HSE06+BSE run on SrBi2O6 (P-31m, #162) finished: electron–hole binding energy of the lowest direct excitonic state = 0.616 eV, energy of the first bright exciton = 2.505 eV
HSE06+BSE run on CaZr2SeO8 (Cmmm), on the lattice of CaZr2TeO8 finished: electron–hole binding energy of the lowest direct excitonic state = 0.781 eV